DFT (r2SCAN) run on Mn diffusion in bulk hcp Ru (remark: this method missed its lab check) finished: activation energy for diffusion (including any defect formation energy) = 4.98 eV
DFT (PBEsol) run on P diffusion along the Σ3(111)[1-10] symmetric tilt GB in bcc Mo (remark: the same calculation in r2SCAN missed its lab check) finished: Arrhenius activation energy for diffusion along [1-10], including any point-defect formation term = 2.25 eV, Arrhenius activation energy for diffusion along [11-2], including any point-defect formation term = 2.25 eV, activation energy in the easiest direction minus the bulk value = -1.65 eV, E_a,gb(min) − E_a,bulk + ΔE_seg = -3.24 eV